formula	symmetry	system	theory	result
monoclinic Bi₂AgO₃F	P2₁/m, No. 11	-	DFT-r2SCAN	electron effective mass 0.81 m₀
Nb3Ni5Sb5	C2	neutral Ni-on-Sb antisite (site 2 of 3), 26-atom cell, from the pure elements	r²SCAN+rVV10	ΔE_f 3.94 eV
W6Mo	C2/m	-	DFT-r2SCAN	volume 15.9 Å3/atom
tetragonal AgCuBeCl₄	I4̄, No. 82	-	DFT-r2SCAN	shear sound speed (polycrystalline) 1.225 km/s; Debye characteristic temperature from elastic data 145.9 K
monoclinic Y₅LaSb₃As₃	Cm, No. 8	-	DFT-r2SCAN	crystallographic density D_x 5.767 g/cm^3; ⟨d_NN⟩ 2.964 Å; unit-cell parameter a 7.464 Å; cell parameter along the b axis 12.90 Å; lattice parameter c 7.432 Å; ∠(a, c) of the conventional cell 109.2 deg
AgCuInGaSe4	I-4	-	DFT-HSE06	calculated largest gap near E_F 1.043 eV; calculated gap between the highest occupied and lowest unoccupied levels 1.043 eV
BeZnTe2	P3m1	(11-20) surface, 8.2 Å film	DFT-r2SCAN	surface energy 0.28 J/m²
rhombohedral ScMgS₂	R3̄m, No. 166	-	r²SCAN+rVV10	calculated energy gap 0.00 eV